DFT results

crystal & space group & case & functional & remark & result & experiment \\
\hline
Ag$_{3}$CuAl$_{2}$ & P4mm, tetragonal & (110) facet, 4.3 Å film & r²SCAN & - & average nearest-neighbor distance ⟨d$_{NN}$⟩ 2.574 Å; film thickness t from the outermost nuclear positions 2.724 Å; minimum interatomic distance 2.442 Å & - \\
K2AlF6 & - & (10-10) film, about 10 Å thick (on the ordered crystal's own axes), with Rb for the outermost K & WC & - & mean density of states in a window of roughly ±0.2 eV centred on E$_{F}$ 1.528 states/eV per atom & - \\
Ce$_{2}$SeF$_{4}$ & R$\bar{3}$m, rhombohedral & (10$\bar{1}$1) facet, 10.5 Å film & GGA-PBEsol & - & calculated band gap 0.00 eV & - \\
ZrNi4Ga & F-43m & - & OFR2 & - & mean density of states in a window of roughly ±0.4 eV centred on E$_{F}$ 0.826 states/eV per atom & - \\
MnCoFe$_{4}$Pt$_{2}$Pd$_{2}$Ni$_{2}$ & Pm, monoclinic & - & GGA-PBEsol & - & calculated band gap 0.00 eV & - \\
Zr$_{2}$TiGa$_{2}$ & P4/mbm, tetragonal & (100) facet, 3.5 Å film & GGA-PBEsol & - & work function 3.89 eV & - \\
Rb2Pt3S4 & Fmmm & neutral H interstitial, 36-atom cell, from the pure elements & GGA-PBEsol & - & formation energy E$_{f}$ 1.39 eV & - \\
SrMnPdAs$_{2}$ & I$\bar{4}$m2, tetragonal & (100) facet, 4.2 Å film & GGA-PBEsol & - & maximum atom-resolved spin moment 3.231 μB & - \\
rock-salt SnSe & Fm-3m & As substituting for Sn, 1 in 16 & r2SCAN+rVV10 & doubtful: the cells may differ in a second way, such as a distortion that only some of them made, so their differences needn't come from the stated change & substitutional energy 1.55 eV & - \\
ScIrCoSn & F$\bar{4}$3m, cubic & (110) facet, 4.4 Å film & HSE & - & spin polarization near E$_{F}$ 47.89 %; maximum atom-resolved spin moment 1.718 μB & - \\
ordered Hf$_{0.5}$Zr$_{0.25}$Ti$_{0.25}$Se$_{2}$ & C2/m, monoclinic & - & rVV10 & - & Hill shear modulus 21.93 GPa; modulus of elasticity (Hill average) 54.49 GPa; Poisson's ratio (Hill) 0.242 & - \\
BaSnBi$_{2}$ & Cmcm, orthorhombic & (110) facet, 9.0 Å film & GGA-PBEsol & - & E$_{surf}$ 0.53 J/m2 & - \\
PtCu$_{3}$Al & R3m, rhombohedral & $\mathrm{V_{Cu}}^{0}$ center (next to 3 Al and 9 Cu), 35-atom cell & r²SCAN & - & mean density of states in a window of roughly ±0.4 eV centred on E$_{F}$ 0.387 states/eV per atom & - \\
ZrSc$_{2}$Sn & P4/mmm, tetragonal & - & PET-MAD-S 1.6 (machine-learned potential) & - & Debye temperature Θ$_{D}$ from the average sound velocity 284.8 K & - \\
NbMo$_{3}$SSe$_{7}$ & P3m1, trigonal & $\mathrm{V_{Mo}}^{0}$ center (site 2 of 3), 36-atom cell & GFN1-xTB (tight binding) & doubtful: it relaxed to a cell whose proportions differ from the given one's by over 8% & mean density of states in a window of roughly ±0.4 eV centred on E$_{F}$ 0.547 states/eV per atom & - \\
La$_{3}$Co$_{2}$Ge$_{4}$ & C2/m, monoclinic & - & GGA-PBEsol & - & mean density of states in a window of roughly ±0.4 eV centred on E$_{F}$ 0.665 states/eV per atom & - \\
Mn$_{5}$Co & P$\bar{6}$2m, hexagonal & (10$\bar{1}$0) facet, 14.7 Å film & MEAM (force field) & - & E$_{surf}$ 1.64 J/m2 & - \\
Ca$_{2}$Y$_{3}$S$_{6}$ & C2/m, monoclinic & $\mathrm{Ca_{Y}}^{0}$ center (site 1 of 2), 33-atom cell, from the pure elements & MACE-MPA-0 (machine-learned potential) & - & formation energy E$_{f}$ -0.22 eV & - \\
CdTe & P4$_{2}$/mnm, tetragonal & (110) facet, 8.4 Å film & GGA-PBEsol & - & work function 4.78 eV & CdTe (F-43m): work function 5.7 eV (p-type, approximate value) \\
Sc$_{4}$Rh$_{2}$CoPd & R$\bar{3}$m, rhombohedral & (10$\bar{1}$0) facet, 6.5 Å film & HSE & - & mean density of states in a window of roughly ±0.2 eV centred on E$_{F}$ 0.422 states/eV per atom & - \\
ZrTiSnS6 & - & neutral Zr-on-Sn antisite in a sheet, 36-atom cell, from the pure elements & PET-OMAD-S (machine-learned potential) & doubtful & formation energy E$_{f}$ -3.89 eV & - \\
V$_{5}$Ir & Cmmm, orthorhombic & (100) facet, 8.5 Å film & HSEsol & - & calculated band gap 0.00 eV & - \\
MgZn2SSe2 & I-4m2 & Sb substituting for Se, 1 in 10 & GGA-PBEsol & - & calculated electronic gap between occupied and empty levels 0.358 eV & - \\
Rb$_{2}$AgVSe$_{4}$ & Fddd, orthorhombic & $\mathrm{Sn_{V}}$ center, 1 in 4 & r²SCAN & - & length of lattice vector a 6.137 Å; lattice constant b 13.81 Å; c-axis lattice parameter 24.16 Å; mean distance between the dopant and its 4 nearest neighbours 2.536 Å; change in average atomic volume 1.637 % & - \\